First-principles data

HBr-covered rutile TiO2(110) (5.2 HBr/nm², initially bare), 1.15 nm² cell; r2SCAN+rVV10 (remark: a rebuilt layer, which a real surface needn't reach; sensitive to the slab's thickness); number of broken back bonds per cell 4